DFT results

Q: What does r2SCAN+rVV10, for its lowest face give for lithium zinc tin telluride (Li2ZnSnTe4) in I-42m?
A: The surface energy is 0.42 J/m² and the ionisation energy of the face is 4.39 eV.

Q: What does r2SCAN, for its lowest face give for barium niobium oxide (Ba3Nb2O7) in I4/mmm?
A: The surface energy is 0.51 J/m².

Task: estimate the r2SCAN, for its lowest face result for Al1 B6 O18 Sr6 Y1 in R-3.
Answer: surface energy 1.01 J/m² and ionisation energy of the face 5.28 eV

Task: estimate the r2SCAN+rVV10, for its lowest face result for BiSc3Te2 in Cmcm.
Answer: surface energy 0.88 J/m² and work function 4.06 eV

Task: estimate the r2SCAN, for its lowest face result for intermetallic SrRh2Ga2 in Fddd.
Answer: surface energy 1.09 J/m² and work function 3.15 eV

Q: What does r2SCAN+rVV10, for its lowest face give for La3 S1 Sb2 in P-3m1?
A: The surface energy is 0.68 J/m² and the work function is 3.17 eV.

Q: What does r2SCAN, for its lowest face give for Sc5Hf3N8 in R-3m?
A: The surface energy is 1.56 J/m² and the work function is 2.00 eV.

Q: What does r2SCAN+U, for its lowest face give for As2 Ba1 Ni2 O8 in R-3?
A: The surface energy is 0.60 J/m² and the ionisation energy of the face is 5.19 eV.

Q: What does r2SCAN, for its lowest face give for As1 Bi1 Cd2 O6 in Cmc21?
A: The surface energy is 0.53 J/m² and the ionisation energy of the face is 6.01 eV.

Q: What does r2SCAN+U, for its lowest face give for ScCrTeO6 in P-31c?
A: The surface energy is 1.24 J/m² and the ionisation energy of the face is 7.15 eV.

Task: estimate the r2SCAN, for its lowest face result for intermetallic Gd3Pd5 in Cmcm.
Answer: surface energy 1.18 J/m² and work function 3.57 eV

Q: What does r2SCAN+rVV10, for its lowest face give for copper zirconium telluride (Cu2ZrTe3) in C2/m?
A: The surface energy is 0.33 J/m² and the ionisation energy of the face is 4.72 eV.

Task: estimate the r2SCAN+rVV10, for its lowest face result for scandium fluoride (ScF3) in P6/mmm.
Answer: surface energy 0.39 J/m² and ionisation energy of the face 10.47 eV

Task: estimate the r2SCAN+rVV10, for its lowest face result for stannite Cu2HgGeS4 in I-42m.
Answer: surface energy 0.53 J/m² and ionisation energy of the face 5.10 eV

Q: What does r2SCAN, for its lowest face give for Zr4N in Cmce?
A: The surface energy is 1.71 J/m² and the work function is 3.35 eV.

Task: estimate the r2SCAN, for its lowest face result for iron silicide (Fe5Si) in P-3m1.
Answer: surface energy 2.27 J/m² and work function 4.76 eV

Task: estimate the PBEsol, for its lowest face result for zirconium carbide (Zr3C2) in R-3m.
Answer: surface energy 1.55 J/m² and work function 4.45 eV

Task: estimate the r2SCAN, for its lowest face result for zirconium oxide (Zr2O) in P-31m.
Answer: surface energy 1.68 J/m² and work function 3.87 eV

Q: What does r2SCAN, for its lowest face give for hafnium tantalum carbide (HfTa3C4) in Cmmm?
A: The surface energy is 1.73 J/m² and the work function is 3.45 eV.

Q: What does PBEsol, for its lowest face give for Y2AuGe in Amm2?
A: The surface energy is 0.96 J/m² and the work function is 2.92 eV.

Task: estimate the r2SCAN, for its lowest face result for B1 Ge3 Hf5 in P63/mcm.
Answer: surface energy 1.73 J/m² and work function 4.46 eV

Task: estimate the r2SCAN, for its lowest face result for yttrium hafnium nitride (YHf2N3) in P-3m1.
Answer: surface energy 1.54 J/m² and work function 1.77 eV

Task: estimate the r2SCAN+rVV10, for its lowest face result for bismuth scandium selenide (BiScSe3) in Pnma.
Answer: surface energy 0.25 J/m² and ionisation energy of the face 5.70 eV

Q: What does r2SCAN, for its lowest face give for intermetallic Ti3MoGa2 in Cmmm?
A: The surface energy is 1.72 J/m² and the work function is 4.34 eV.